Simulation summary

Task: estimate the HSE06 result for technetium replacing aluminum in wurtzite AlN (space group P6₃mc) (net spin 5 μB at charge -1 and 4 μB at charge -2).
Answer: charge-state transition level (-1/-2) referenced to the VBM 5.14 eV and charge-state transition level (-1/-2) under the CBM 0.45 eV

Q: What does DD-r2SCAN give for S on O's site in HfZrO4 (space group Pc) (on the O site with 2 Hf + 1 Zr neighbours at a mean 2.11 Å, net spin 1 μB at charge +3 and 0 μB at charge +2, in a metastable form at charge +3) (remark: one charge is never the lowest (negative U); the host itself traps this carrier about as well)?
A: The charge-state transition level (+3/+2) referenced to the VBM is 0.80 eV and the charge-state transition level (+3/+2) under the CBM is 5.53 eV.

Q: What does HSE06 give for the chromium–gold complex (Crᵢ–Au_{Si}) in diamond cubic Si (in its lowest form at each charge)?
A: The charge-state transition level (0/-1) referenced to the VBM is 1.03 eV, the pressure coefficient of the energy separation from the VBM up to the (0/-1) level is 3 meV/GPa and the pressure coefficient of E_C − ε(0/-1) is -21 meV/GPa.

In the lab, SiC (3C, F-43m) shows a defect level above the valence band of 735 meV (for B, deep acceptor, C site, photoluminescence) and a defect level above the valence band of 735 meV (for B, acceptor, cubic site, photoluminescence).
Q: What does r²SCAN give for boron replacing carbon in 3C-SiC (net spin 1 μB at charge 0 and 0 μB at charge -1) (remark: this method missed its lab check)?
A: The charge-state transition level (0/-1) referenced to the VBM is 0.41 eV and the charge-state transition level (0/-1) under the CBM is 1.31 eV.

Q: What does DD-RSH-CAM give for ruthenium replacing germanium in cristobalite-like GeSe₂ (space group I-42d) (remark: less sure for a partly filled d or f shell)?
A: The charge-state transition level (+1/0) referenced to the VBM is 0.62 eV and the charge-state transition level (+1/0) under the CBM is 2.23 eV.

Task: estimate the HSE06 result for the copper–aluminum complex (Cuᵢ–Al_{Hf}) in monoclinic HfO₂ (in its lowest form at each charge) (remark: not checked against measurements).
Answer: charge-state transition level (+1/0) referenced to the VBM 2.86 eV, pressure coefficient of the energy separation from the VBM up to the (+1/0) level 2 meV/GPa and pressure coefficient of E_C − ε(+1/0) -2 meV/GPa

Q: What does HSE06 give for the magnesium–magnesium complex (Mg_{Zr}–Mg_{Zr}) in baddeleyite (ZrO₂) (in its lowest form at each charge) (remark: the pair may not be bound; its two charges lie on unlike sites or axes; not checked against measurements)?
A: The charge-state transition level (-2/-4) referenced to the VBM is 1.99 eV, the pressure coefficient of the energy separation from the VBM up to the (-2/-4) level is 14 meV/GPa and the pressure coefficient of E_C − ε(-2/-4) is -18 meV/GPa.

Task: estimate the DD-r2SCAN result for Al on Y's site next to Si on Y's site in cubic Y2O3 (space group Ia-3) (in its lowest form at each charge) (remark: its two charges lie on unlike sites or axes; not checked against measurements).
Answer: charge-state transition level (+1/-1) referenced to the VBM 5.66 eV, pressure coefficient of the energy separation from the VBM up to the (+1/-1) level 55 meV/GPa and pressure coefficient of E_C − ε(+1/-1) -25 meV/GPa